Computed values

## InAl3As4 (P-43m), W on In's site, an ordered alloy
DFT-r2SCAN results
Q_Bader(W), q = +1: 1.01 e

## Zn₃MgSe₄ (P-43m, #215), W at the Mg position, alloy with ordered site occupancies
DFT-r2SCAN results
remark: this charge state isn't settled
Q_Bader(W), q = +1: 1.20 e
Q_Bader(W), q = 0: 0.96 e